Computed values

Task: estimate the r2SCAN result for a (10-11) slab of Ge3 Y5 (space group P6₃/mcm) (outermost layer half a plane of Y, subsurface Ge).
Answer: mean tensile surface stress (τ11 + τ22)/2 1.1 N/m

Q: What does r2SCAN give for a (010) slab of Au4 Ce1 Si2 (space group Cmmm) (outermost layer 2 Au, subsurface Si)?
A: The mean tensile surface stress (τ11 + τ22)/2 is -0.8 N/m.